Within r²SCAN, tetragonal MnRu4Ge3 (I4/mmm, No. 139) is found to have a mass per unit volume of 10.4 g/cm³.
NiPdF6 (Fm-3m) was studied in r2SCAN+U, where its mass per unit volume equals 3.96 g/cm³.
Within r2SCAN+U, Ag2CoGaF7 weberite is found to have a mass per unit volume of 5.47 g/cm³.
Within r²SCAN, tetragonal Au4In3 (I4/mmm, No. 139) is found to have a mass per unit volume of 13.2 g/cm³.
Within r²SCAN, rhombohedral YAg2Au4Al (R-3m, No. 166) (remark: elastically unstable) is found to have a mass per unit volume of 12.6 g/cm³.
Within r²SCAN, rhombohedral Ba2ZrTiS6 (R-3m, No. 166) is found to have a mass per unit volume of 4.13 g/cm³.
Within r²SCAN, Ti5Nb2 (C2/c) is found to have a mass per unit volume of 5.75 g/cm³.
Within r²SCAN, tetragonal Sr2AgAu4Sn3 (P-4m2, No. 115) is found to have a mass per unit volume of 9.63 g/cm³.
C16H14OS (Pc) was studied in r2SCAN+rVV10, where its mass per unit volume equals 1.39 g/cm³.
hexagonal Pd3Cu (P63/mmc, No. 194) was studied in r²SCAN, where its mass per unit volume equals 11.2 g/cm³.
Within r²SCAN, tetragonal La2Au3Al4Sb (P-4m2, No. 115) is found to have a mass per unit volume of 8.47 g/cm³.
Ag4In2Ga5 (Immm) was studied in r²SCAN (remark: elastically unstable), where its mass per unit volume equals 7.90 g/cm³.